HSE run on tetragonal InGaWO6(100) surface (P-421m), t_film = 9.4 Å finished: theoretical energy gap = 3.22 eV
HSE run on trigonal Mn2Rh3Sb (P-3m1) finished: theoretical energy gap = 0.00 eV
HSE run on tetragonal Ti3W2Zn(110) surface (P4/mmm), t_film = 9.0 Å finished: theoretical energy gap = 0.00 eV
GGA-PBEsol run on Mo4RuRh7Co4 (Fmm2) finished: theoretical energy gap = 0.00 eV
HSE run on triclinic KHSeO3(001) surface (P-1), t_film = 11.7 Å finished: theoretical energy gap = 5.74 eV
rVV10 run on rhombohedral SnGeO3 (R-3), nanosheet, 2L finished: theoretical energy gap = 2.49 eV
r²SCAN+D3(BJ)-ATM run on ζ-V4C3(10-11) surface, t_film = 5.0 Å finished: theoretical energy gap = 0.00 eV
GW (G0W0@HSE06) run on Ca3Mg6SbP2As3 (P31m) finished: theoretical energy gap = 2.18 eV
HSE run on trigonal LiNi2Cu9 (P-3m1) finished: theoretical energy gap = 0.00 eV
LDA run on Nb3MoRu2 (Cmmm), (100) surface, 8.9 Å film finished: theoretical energy gap = 0.00 eV
HSE run on monoclinic Cs2CeI5Br (Cm) finished: theoretical energy gap = 1.97 eV
r²SCAN+D3(BJ) run on orthorhombic ordered Hg0.8Zn0.2Se0.4Te0.6(100) surface (Imm2), t_film = 8.9 Å finished: theoretical energy gap = 0.78 eV